Calculations on a single Ir-for-Nb substitution 4.1 Å under the terminating Si plane of NbSi₂(10-12) with r²SCAN+rVV10 on rescaled rev-vdW-DF2 geometries (remark: the same calculation in rev-vdW-DF2 missed its lab check on pure metals) yield an E_sub (Ir replacing Nb, solid Ir and Nb as references) of 1.08 eV.
With rev-vdW-DF2, we obtain for the TiN(100) surface with one Ti atom 2.2 Å below it replaced by Ni (remark: this method missed its lab check on pure metals) an E_sub (Ni replacing Ti, vs. solid Ti and FM solid Ni) of 4.12 eV and an energy change on moving the impurity to this site from an equivalent site 4.2 Å below the surface of -0.41 eV.
Calculations on Zn in place of one Ti atom 0.2 Å below the Si/Ti-terminated Ti5Si3(0001) surface with RPBE on rescaled rev-vdW-DF2 geometries (remark: the same calculation in rev-vdW-DF2 missed its lab check on pure metals) yield an E_sub (Zn replacing Ti, solid Zn and Ti as references) of 0.47 eV and an energy change on moving the impurity to this site from an equivalent site 5.1 Å below the surface of -1.24 eV.
Calculations on substitutional V on the Nb site in amorphous NbN (averaged over the different sites) with r2SCAN (remark: not checked against measurements; a learned potential made the glass) yield an E_sub with μ_V and μ_Nb set to the bulk elements of 0.21 eV.
With rev-vdW-DF2, we obtain for a single indium atom substituted into the ruthenium lattice 0.3 Å beneath the (10-11) face (remark: this method missed its lab check on pure metals) a substitutional impurity formation energy (μ_In set by gaseous InH₃ minus 3/2 H₂, μ_Ru by bulk solid Ru) of -3.23 eV and an energy change on moving the impurity to this site from an equivalent site 4.4 Å below the surface of -2.22 eV.
With r²SCAN+rVV10 on rescaled rev-vdW-DF2 geometries, we obtain for sulfur replacing one silicon atom 0.5 Å beneath the C54-phase TiSi₂(131) surface terminated by silicon and titanium (lattice parameters a < b < c) (remark: the same calculation in rev-vdW-DF2 missed its lab check on pure metals; run without spin, though it may be magnetic) a substitutional formation energy E_f (μ_S from gaseous H₂S minus H₂, μ_Si from bulk solid Si) of -0.82 eV and an energy change on moving the impurity to this site from an equivalent site 4.6 Å below the surface of -0.57 eV.
With r²SCAN+rVV10 on rescaled rev-vdW-DF2 geometries, we obtain for substitutional C at the Ti site 0.4 Å below the Si/Ti-terminated TiSi(210) surface (axes labelled so that b < c < a, relaxed C sits off its lattice site) (remark: the same calculation in rev-vdW-DF2 missed its lab check on pure metals) a ΔEf(C_Ti) vs. CH₄(g) − 2 H₂(g) and solid Ti of 4.72 eV and an energy change on moving the impurity to this site from an equivalent site 5.1 Å below the surface of -1.33 eV.
With RPBE on rescaled rev-vdW-DF2 geometries, we obtain for scandium incorporated at one Si lattice site 2.5 Å beneath the Si-terminated (112) surface of MoSi₂ (tetragonal) (remark: the same calculation in rev-vdW-DF2 missed its lab check on pure metals) an E_sub (Sc replacing Si, solid Sc and Si as references) of 0.83 eV and an energy change on moving the impurity to this site from an equivalent site 4.4 Å below the surface of -0.16 eV.
Calculations on a single P-for-Si substitution 2.1 Å under the terminating Sc plane of ScSi(010) (c < a < b setting) with RPBE on rescaled rev-vdW-DF2 geometries (remark: the same calculation in rev-vdW-DF2 missed its lab check on pure metals; run without spin, though it may be magnetic) yield a substitutional impurity formation energy (μ_P set by gaseous PH₃ minus 3/2 H₂, μ_Si by bulk solid Si) of -0.38 eV.
With rev-vdW-DF2, we obtain for Sc in place of one Mo atom 1.4 Å below the Mo(100) surface (remark: this method missed its lab check on pure metals) an E_sub (Sc replacing Mo, solid Sc and Mo as references) of 0.19 eV and an energy change on moving the impurity to this site from an equivalent site 4.6 Å below the surface of -0.13 eV.
Calculations on Mg substituted for one N atom 0.8 Å below the N-terminated ε-TaN(10-11) surface (Mg does not stay on-site when relaxed) with r²SCAN+rVV10 on rescaled rev-vdW-DF2 geometries (remark: the same calculation in rev-vdW-DF2 missed its lab check on pure metals) yield a Mg-for-N substitution energy vs. solid Mg (Mg source) and NH₃(g) less 3/2 H₂ (N sink) of 1.33 eV.
With BEEF-vdW on rescaled rev-vdW-DF2 geometries, we obtain for substitutional Pd at the Al site 4.1 Å below the Al/Co-terminated CoAl(110) surface (remark: the same calculation in rev-vdW-DF2 missed its lab check on pure metals) an E_sub (Pd replacing Al, solid Pd and Al as references) of 2.19 eV.